Simulation summary

formula	symmetry	method	enthalpy of formation [eV/atom]	experimental value
Y2Te5O13	P-1	r²SCAN+rVV10	-1.91	-
CaScTaN3	P3m1	r²SCAN+rVV10	-1.69	-
KBiF6 (potassium hexafluorobismuthate(V))	P42/mcm	DFT-r2SCAN	-2.38	-
NaSrSbF6	P3	DFT-r2SCAN	-3.19	-
CaYAlO4	I4mm	DFT-r2SCAN	-3.50	-
SiP2 (silicon diphosphide)	P-421m	DFT-HSE06	-0.13	-
RbVMoO6	P1	DFT-HSE06	-2.16	-
Sb2SiPO8Te(PO4)	P21/m	r²SCAN+rVV10	-2.01	-
Li7B2	Pmmn	DFT-r2SCAN	-0.09	-
YIr3GaSi	C2/m	DFT-r2SCAN	-0.90	-
Li4NBr	R-3m	DFT-r2SCAN	-0.89	-
Hg3TiMoO2F8	Pc	DFT-r2SCAN	-2.42	-
Tl9SbTe3S3	P1	r²SCAN+rVV10	-0.37	-
Zn2H2(BF4)F	Cm	DFT-r2SCAN	-1.96	-
1T'''-MoS2	P31m	r²SCAN+rVV10	-0.79	MoS2 (P63/mmc): formation enthalpy -276.1 kJ/mol (single crystal, 298 K)
Ti3NbPb2C2	P3m1	DFT-r2SCAN	-0.60	-